Mn6VSi11O30 [P1]
functional: r²SCAN+U
volume: 10 A^3/atom